First-principles data

When O$_{4}$Rb$_{3}$Ta [I-42m, no. 121] is calculated with r²SCAN, the ρ$_{calc}$ is 4.55 g/cm³ and the decomposition energy (negative if stable) is 40 meV per atom.
When Pd2BeZn [P4/mmm] is calculated with GGA-PBEsol, the ρ$_{ph}$(300 K) along the most conductive axis is 3.69 μΩ-cm, the ρ$_{max}$/ρ$_{min}$ over crystal directions is 1.55, the electron-phonon resistivity at 77 K in the Ziman approximation is 0.75 μΩ-cm, the temperature coefficient of resistivity (TCR) due to electron-phonon scattering at 300 K is 0.38 % per K, the τ$_{Drude}$(300 K) is 19.0 fs and the unscreened plasma energy ħω_p calculated with the PBEsol functional is 7.30 eV.
When F$_{6}$KRa$_{3}$ [R-3m, no. 166] is calculated with rev-vdW-DF2, the magnetic moment per atom is 0.00 μ_B/atom.
When Fe$_{2}$Si$_{2}$Zr [I4/mmm, no. 139] (spin polarisation off) is calculated with r²SCAN, the average volume per atom is 13.6 Å³/atom.
When Zr2MoRu [Fm-3m] is calculated with GGA-PBE, the average volume per atom is 18.0 Å³/atom.
When O$_{10}$Pb$_{2}$Ta$_{3}$Tl [P4/mmm, no. 123] is calculated with evGW0, the calculated bandgap energy is 3.75 eV.
When AlSn4Ta3O13 [P1] is calculated with r²SCAN, the average volume per atom is 13.6 Å³/atom.
When Pt$_{5}$Th$_{3}$ [P-62m, no. 189] is calculated with r²SCAN, the ρ$_{calc}$ is 15.75 g/cm³, the decomposition energy (negative if stable) is 4 meV per atom, the cohesion energy is 7.10 eV atom⁻¹ and the total DOS at the Fermi energy is 0.46 per eV per atom.
When TlWO3 [Pm-3m] (wavelength: 633, thickness: 200) is calculated with PBEsol, from the optical spectrum, the intraband plasma frequency is 5.15 eV.
As measured, GaS (P63/mmc) has a formation enthalpy of -50 kcal/mol, or -1.08 eV/atom (298 K). When gallium(II) sulfide (GaS) [Pnnm, no. 58] is calculated with r²SCAN, the E$_{f}$ is -0.71 eV atom⁻¹.
Experiment gives RbReO4 (I41/a) a formation enthalpy of -1102.9 kJ/mol, or -1.9051 eV/atom (298 K). When rubidium perrhenate (RbReO$_{4}$) [R3m, no. 160] is calculated with r²SCAN, the E$_{f}$ is -1.95 eV atom⁻¹.
We ran HSE on Cs2HgS2 [Pbam] and found that its calculated lowest direct bandgap is 3.34 eV.
We ran HSE on CuNbCl6 [P1] and found that its calculated bandgap energy is 1.85 eV.
When CrGaS$_{2}$ [Cm, no. 8] is calculated with r2SCAN+rVV10, the largest local moment is 2.68 μB, the saturation magnetisation μ_0M_s is 0.00 T and the energy gain of the FM state over the most stable alternative spin configuration is -37.3 meV per magnetic atom.
When Li2NbOF5 [Cm] is calculated with r²SCAN, the magnetic moment per atom is 0.00 μ_B/atom.
In the lab, SrO (Fm-3m) shows a smallest direct gap of 5.79 eV (NaCl structure, 2 K, at X) and a density of 5.02 g/cm³. We ran HSE on NaCl-type strontia and found that its calculated lowest direct bandgap is 4.88 eV, its ρ$_{calc}$ is 5.03 g/cm³ and its decomposition energy (negative if stable) is -777 meV per atom.
When CdMg$_{2}$Pb$_{2}$Pd$_{5}$ [R3m, no. 160] is calculated with PBEsol, Reuss's bound at 300 K, the Reuss-averaged bulk modulus at 300 K (PBEsol) is 103.7 GPa.
When Ba$_{5}$O$_{15}$Ti$_{2}$Zr$_{3}$ [R-3m, no. 166] is calculated with r2SCAN, of the electrons alone, at long wavelengths, the index of refraction is 2.235 and the optical anisotropy Δn is 0.002.
We ran r²SCAN on AsHgS$_{3}$W$_{2}$ [P-6m2, no. 187] and found that its calculated lowest direct bandgap is 0.78 eV.
We ran r²SCAN on Hf$_{2}$NTi [Amm2, no. 38] and found that its E$_{f}$ is -1.06 eV atom⁻¹.
We ran r²SCAN on Br$_{2}$Sr$_{7}$Tl$_{6}$ [I4/mmm, no. 139] and found that its magnetic moment per atom is 0.00 μ_B/atom.
We ran r²SCAN on B$_{3}$LiNa$_{2}$O$_{6}$ [C2/c, no. 15] and found that its ρ$_{calc}$ is 2.46 g/cm³, its decomposition energy (negative if stable) is 42 meV per atom and its cohesion energy is 5.71 eV atom⁻¹.
We ran r²SCAN on N$_{2}$Na$_{2}$O$_{5}$ [P1, no. 1] and found that its average volume per atom is 13.2 Å³/atom.
We ran r²SCAN on HgSnYb [P-62m, no. 189] and found that its E$_{f}$ is -0.53 eV atom⁻¹.